PBEsol ΔSCF on r2SCAN+rVV10 geometries gives a surface N atom (bonded to 3 H and Ga; donating an H bond to Cl, donating an H bond to N; 0.1 Å above the adsorbate-free surface's top heavy atom) beside reacted HCl (split into Cl (with no bond to the surface) and H (on N)) on GaN(10-10) with coadsorbed NH2 and H, one on each first-layer Ga and N atom, respectively (coverage 1.01 per nm²) (remark: its lab check passed, but had no case like this; other products may be lower) an EB(N 1s) (adsorbate-free surface E_vac = 0, calibrated to one experimental line) of 404.02 eV and a binding energy offset of the nitrogen 1s photoemission peak from the substrate's own peak of 2.79 eV.
PBEsol ΔSCF on r2SCAN+rVV10 geometries predicts that an N atom (bonded to 2 C and Zr, and to Hf of the surface; one of 2 alike) of intact adsorbed Zr(NMe2)4 on bare monoclinic HfO2(-111) (coverage 0.76 per nm²) (remark: its lab check passed, but had no case like this) has an EB(N 1s) (adsorbate-free surface E_vac = 0, calibrated to one experimental line) of 402.99 eV.